First-principles data

With PBEsol, we obtain for InAlGa₂O₆ in #8 (remark: doubtful: it includes the strain energy of another functional's geometry) an E_mix (ref. GaAlO₃ and GaInO₃, both Cm) of -8.514 meV atom⁻¹.